Computed values

Crystal  Space group  Case  Functional  Remark  Surface energy σ [J m-2]
PtAg2 (100) surface  P2/m  13.8 Å thick  r2SCAN+SOC  doubtful: it includes the strain energy of another functional's geometry  1.09
Zr3B4 (100) surface  Immm  8.0 Å thick  DFT-HSE06  doubtful: it includes the strain energy of another functional's geometry  3.06
La3GaSi (010) surface  P2_1/m  9.7 Å thick  DFT-PBEsol  -  0.99
ScHf2NiCu2Al3 (010) surface  Amm2  11.1 Å thick  DFT-HSE06  doubtful: it includes the strain energy of another functional's geometry  2.20
LiMgPtSb  F-43m  (110) surface, 4.6 Å film  DFT-r2SCAN  -  0.65
RbAuSeS2  C2/c  (100) surface, 9.1 Å film  DFT-HSE06  doubtful: the cells may differ in a second way, such as a distortion that only some of them made, so their differences needn't come from the stated change  0.14
TlIO4 (100) surface  I4_1/a  8.8 Å thick  PET-MAD-S 1.6 (machine-learned potential)  -  0.26
USb (110) surface  Pm-3m  7.8 Å thick  MACE-MPA-0 (machine-learned potential)  -  0.75
Nb5Ni  Cmmm  (010) surface, 13.2 Å film  DFT-HSE06  doubtful: it includes the strain energy of another functional's geometry  2.60
Ni4Cu5 (101) surface  I4/mmm  9.5 Å thick  DFT-PBEsol  -  2.35
Cu2SnBi (10-10) surface  P-3m1  7.3 Å thick  DFT-r2SCAN  -  0.54
HfIrIn (10-10) surface  P-62m  8.8 Å thick  PET-MAD-S 1.6 (machine-learned potential)  -  1.94
BaCaCdAs2  Cmc21  (010) surface, 8.8 Å film  DFT-r2SCAN  -  0.70
Rb3LuF6 (010) surface  C2/m  6.6 Å thick  DFT-r2SCAN  -  0.26
Ba2AgO4 (001) surface  I4/mmm  6.4 Å thick  optB86b-vdW  doubtful: it includes the strain energy of another functional's geometry  0.64
CaIrP (001) surface  P2_13  9.2 Å thick  DFT-HSE06  doubtful: it includes the strain energy of another functional's geometry  1.47